Q: What does HSE12 give for the (100) facet of Pd3Au3Cu2 intermetallic [Immm, No. 71] (9.8 Å thick film) (remark: doubtful: it includes the strain energy of another functional's geometry)?
A: The surface energy is 1.38 J/m².

Task: estimate the HSE06 result for the (110) facet of CoPt4Ni intermetallic [P4/mmm, No. 123] (7.7 Å thick film) (remark: doubtful: it includes the strain energy of another functional's geometry).
Answer: surface energy 2.05 J/m²

Q: What does r²SCAN give for the (100) facet of gold zinc germanide Au4ZnGe [Fddd, No. 70] (9.4 Å thick film) (remark: doubtful: it includes the strain energy of another functional's geometry)?
A: The surface energy is 0.51 J/m².

Task: estimate the PBEsol result for the (11-20) surface of Mg2SeTe [R3m] (19.7 Å film).
Answer: surface energy 0.38 J/m²

Q: What does PBEsol give for the (010) surface of BaIn2Ga [Amm2] (5.0 Å film)?
A: The surface energy is 0.58 J/m².

Task: estimate the LDA result for the (100) facet of molybdenum cobalt nickel silicide MoCoNi2Si5 [I-4m2, No. 119] (7.5 Å thick film) (remark: doubtful: it includes the strain energy of another functional's geometry).
Answer: surface energy 2.03 J/m²

Task: estimate the PBEsol result for the (110) facet of lithium gallium silicide LiGaSi [F-43m, No. 216] (22.6 Å thick film).
Answer: surface energy 0.92 J/m²

Task: estimate the PBEsol result for the (110) facet of vanadium selenide V3Se4 [C2/m, No. 12] (6.4 Å thick film) (remark: not the ground state).
Answer: surface energy 0.93 J/m²